amorphous In-Zn oxide (In:Zn = 1:3), In atom (neighbours O at 2.07, 2.09, 2.16, 2.21 and 2.34 Å; nearest metal Zn at 3.21 Å; 2.28 Å from the defect) at an O vacancy (charge +1; the missing O was bonded to 2 In and 2 Zn; nearest metals In at 1.8 Å, In at 2.3 Å, Zn at 2.5 Å, Zn at 2.9 Å and Zn at 2.9 Å) by LAK on r2SCAN geometries (remark: not checked against measurements; a learned potential made the glass; it may ionize in a larger cell; the isotropic part lacks core polarization; this form is never the stable one in HSE06) → isotropic hyperfine constant A$_{iso}$ of ¹¹⁵In 356 MHz, ¹¹⁵In hyperfine interaction along the principal axis of weakest coupling 344 MHz, principal value of A(¹¹⁵In) with the second-largest magnitude 347 MHz, largest-magnitude principal value of the ¹¹⁵In hyperfine tensor 378 MHz
amorphous In-Ga-Zn-O (In:Ga:Zn = 5:1:6), In atom (neighbours O at 2.16, 2.17, 2.18, 2.20 and 2.31 Å; nearest metal Ga at 2.97 Å; 2.13 Å from the defect) at an O vacancy (charge +1; the missing O was bonded to 1 In, 1 Ga and 2 Zn; nearest metals Ga at 1.6 Å, In at 2.1 Å, Zn at 2.2 Å, Zn at 2.9 Å and Zn at 2.9 Å) by DFT (r2SCAN) (remark: not checked against measurements; a learned potential made the glass; it may ionize in a larger cell; this method's Ga and In couplings were 30 to 70% too small in two measured radicals; the isotropic part lacks core polarization; this form is never the stable one in HSE06) → isotropic hyperfine constant A$_{iso}$ of ¹¹⁵In 1324 MHz, ¹¹⁵In hyperfine interaction along the principal axis of weakest coupling 1272 MHz, principal value of A(¹¹⁵In) with the second-largest magnitude 1274 MHz, largest-magnitude principal value of the ¹¹⁵In hyperfine tensor 1427 MHz
amorphous In-Ga-Zn-O (In:Ga:Zn = 2:3:1), In atom (neighbours O at 2.04, 2.12, 2.16 and 2.49 Å; nearest metal Ga at 3.09 Å; 1.72 Å from the defect) with the most spin in its sphere at an O vacancy (charge +1; the missing O was bonded to 2 In and 1 Ga; nearest metals In at 1.7 Å, Ga at 1.8 Å, In at 2.5 Å, Ga at 2.9 Å and Zn at 3.0 Å) by HSE06 on r2SCAN geometries (remark: not checked against measurements; a learned potential made the glass; this method's Ga and In couplings were 30 to 70% too small in two measured radicals; the isotropic part lacks core polarization; this form is never the stable one in HSE06) → isotropic hyperfine constant A$_{iso}$ of ¹¹⁵In 2281 MHz, ¹¹⁵In hyperfine interaction along the principal axis of weakest coupling 2211 MHz, principal value of A(¹¹⁵In) with the second-largest magnitude 2215 MHz, largest-magnitude principal value of the ¹¹⁵In hyperfine tensor 2417 MHz
amorphous In-Ga-Zn oxide (In:Ga:Zn = 1:2:1), In atom (neighbours O at 2.11, 2.12, 2.16, 2.16 and 2.21 Å; nearest metal Zn at 3.12 Å; 3.65 Å from the defect) at an O vacancy holding one H (charge 0; as H on metal; the missing O was bonded to 3 In and 1 Ga; nearest metals Ga at 2.2 Å, In at 2.4 Å, In at 2.5 Å, In at 2.6 Å and Zn at 3.1 Å) by LAK on r2SCAN geometries (remark: not checked against measurements; a learned potential made the glass; it may ionize in a larger cell; the isotropic part lacks core polarization; this form is never the stable one in HSE06) → isotropic hyperfine constant A$_{iso}$ of ¹¹⁵In 62.8 MHz, ¹¹⁵In hyperfine interaction along the principal axis of weakest coupling 62.1 MHz, principal value of A(¹¹⁵In) with the second-largest magnitude 62.6 MHz, largest-magnitude principal value of the ¹¹⁵In hyperfine tensor 63.9 MHz